DFT results

Task: estimate the DFT-PBEsol result for CaIn2As2O7 (R32).
Answer: ΔHf -1.6 eV/atom